According to harmonic transition-state theory on r2SCAN+rVV10//rev-vdW-DF2, the reaction Ru(Me-amd)2(CO)2* → Ru(Me-amd)(CO)2* + Me-amd* on Ru(0001) precovered with 5.0 CH3 per nm² (1.59 nm² cell, Me-amd: N,N'-dimethylacetamidinate) (remark: the same calculation in rev-vdW-DF2 missed its lab check on clean surfaces' barriers; any barrier to entering the layer is left out; DFT didn't follow the whole path; may be too fast, as any rise to the separated fragments isn't counted) has a log10 of the reactive sticking probability at 300 °C, assuming no blocking by the layer of 0.0.
According to harmonic transition-state theory on optB88-vdW//rev-vdW-DF2, the bond-breaking step CH3CH2I* → CH2CH2I* + hydrogen adatom on molybdenum (110) with a preadsorbed PF3 density of 3.6 nm⁻² (periodic surface cell of 1.12 square nanometres) (remark: the same calculation in rev-vdW-DF2 missed its lab check on clean surfaces' barriers; any barrier to entering the layer is left out; the saddle is mainly another motion than the bond's breaking; further bonds break past the saddle) has a log10 of the reactive sticking probability at 300 °C, assuming no blocking by the layer of 0.0.
According to harmonic transition-state theory on optB88-vdW//rev-vdW-DF2, the reaction Rh(acac)(cod)* → Rh(CH3C(O)CHC(CH2)O)(cod)* + H* on Rh(111) precovered with 5.7 CO per nm² (1.57 nm² cell, acac: acetylacetonate, cod: 1,5-cyclooctadiene) (remark: the same calculation in rev-vdW-DF2 missed its lab check on clean surfaces' barriers; any barrier to entering the layer is left out; may be too fast, as any rise to the separated fragments isn't counted) has a log10 of the reactive sticking probability at 300 °C, assuming no blocking by the layer of 0.0.
At the harmonic transition-state theory on optB88-vdW//rev-vdW-DF2 level, the decomposition of HCOOH* to COOH* + H* over Ir(111) in the presence of coadsorbed cyclopentadienyl (Cp) at 1.9 nm⁻² (periodic surface cell of 1.61 square nanometres) (remark: the same calculation in rev-vdW-DF2 missed its lab check on clean surfaces' barriers; the layer has a lower arrangement that the search missed; any barrier to entering the layer is left out) shows a log10 of the reactive sticking probability at 300 °C, assuming no blocking by the layer of -2.3.